According to r2SCAN meta-GGA, iridium-193 Mössbauer spectra of tetragonal Ti4WIr5 in P4/mmm has a mean IS (vs. metallic Ir) of 1.20 mm/s.